Computed values

## Al3 As1 Ga3 N5 in P3m1
DFT-HSE06 results
remark: doubtful: it includes the strain energy of another functional's geometry
formation energy per atom: -0.73 eV per atom

## Al2 B2 P3 Sb1 in R3m
DFT-HSE06 results
remark: doubtful: it includes the strain energy of another functional's geometry
formation energy per atom: -0.23 eV per atom

## V-Ru compound VRu$_{3}$ in Pm$\bar{3}$m
RPA@r²SCAN results
formation energy per atom: -0.10 eV per atom

## LaSbO4 in C2/c
r²SCAN+D4 results
formation energy per atom: -2.59 eV per atom

## magnesium arsenide (MgAs$_{2}$) in I4$_{1}$22
SCAN results
formation energy per atom: -0.41 eV per atom

## CaZnGa6 in P4/mmm
r²SCAN+D3(BJ) results
remark: doubtful: it includes the strain energy of another functional's geometry
formation energy per atom: -0.09 eV per atom

## Al1 As1 Ga2 N2 in P3m1
vdW-DF-cx results
formation energy per atom: -0.42 eV per atom

## ordered In$_{0.75}$Ga$_{0.25}$P$_{0.75}$Sb$_{0.25}$ in R3m
r²SCAN-L results
remark: doubtful: it includes the strain energy of another functional's geometry
formation energy per atom: -0.31 eV per atom

## AuMn2Zn in I-4m2
DFT-PBEsol results
remark: not the ground state
formation energy per atom: 0.15 eV per atom

## ordered InSb$_{0.5}$P$_{0.5}$ in Cm
r²SCAN+D4+SOC results
remark: doubtful: it includes the strain energy of another functional's geometry
formation energy per atom: -0.23 eV per atom

## scandium indium aluminum nitride (Sc$_{5}$InAlN$_{7}$) in R3m
DFT-r2SCAN results
formation energy per atom: -1.71 eV per atom

## RbGeAs in P3m1
r²SCAN+D3(BJ) results
formation energy per atom: -0.37 eV per atom

## ordered Ga$_{0.5}$Al$_{0.5}$As in Pmm2
AM05 results
remark: doubtful: it includes the strain energy of another functional's geometry
formation energy per atom: -0.38 eV per atom

## Bi1 Lu2 O6 Sb1 in R3
r²SCAN+rVV10 results
formation energy per atom: -2.59 eV per atom

## S5 Se1 Ti2 Zr1 in P3m1
DFT (LDA) results
formation energy per atom: -1.54 eV per atom

## Hf2C in P-3m1
DFT (LDA) results
remark: doubtful: it includes the strain energy of another functional's geometry
formation energy per atom: -0.66 eV per atom

## Zr4Ge2CN in P-3m1
DFT (LDA) results
formation energy per atom: -1.20 eV per atom

## In6AlP6Sb in R3m
MACE-MPA-0 (machine-learned potential) results
formation energy per atom: -0.23 eV per atom

## Mo2 Pd1 Se3 Te3 in R3
DFT-HSE06 results
remark: doubtful: it includes the strain energy of another functional's geometry
formation energy per atom: -0.25 eV per atom

## Cs1 Sb1 Te2 in R3m
PET-MAD-S 1.6 (machine-learned potential) results
formation energy per atom: -0.63 eV per atom

## Br5 Cl1 Cs2 Pb1 in I4mm
DFT-PBEsol results
formation energy per atom: -1.29 eV per atom

## ordered Sn$_{0.25}$Ge$_{0.5}$Si$_{0.25}$O$_{2}$ in Immm
DFT (LDA) results
formation energy per atom: -2.27 eV per atom

## As2 Ga2 In1 N1 in Cm
DFT-r2SCAN results
formation energy per atom: -0.25 eV per atom

## magnesium cadmium telluride (Mg$_{2}$CdTe$_{3}$) in Cc
DFT-PBEsol results
formation energy per atom: -0.68 eV per atom

## As1 In6 Sb5 in Pmm2
DFT-r2SCAN results
formation energy per atom: -0.26 eV per atom

## yttrium gallium aluminum nitride (Y$_{2}$Ga$_{2}$AlN$_{5}$) in R3m
DFT-PBEsol results
formation energy per atom: -0.93 eV per atom

## Ca-Pd-Rh compound Ca$_{2}$PdRh in Fm$\bar{3}$m
OFR2 results
formation energy per atom: -0.39 eV per atom

## InGa5PAs5 in P3m1
DFT-r2SCAN results
formation energy per atom: -0.42 eV per atom

## francium sodium iodide (FrNa$_{3}$I$_{4}$) in Cmmm
DFT-PBEsol results
formation energy per atom: -1.41 eV per atom

## Mg5Li in P-62m
DFT-PBEsol results
formation energy per atom: -0.03 eV per atom

## Fe2AlSi in P4/mmm
SCAN results
formation energy per atom: -0.44 eV per atom

## Cd2 O4 Si1 in P$\bar{3}$m1
vdW-DF-cx results
remark: doubtful: it includes the strain energy of another functional's geometry
formation energy per atom: -1.84 eV per atom